Computed values

formula  space group  method  magnetic anisotropy ΔE [meV per magnetic atom]
rhombohedral MgTi2VO6  R3  r²SCAN+SOC  -0.017
FeCo3  P-1  r²SCAN+SOC  0.014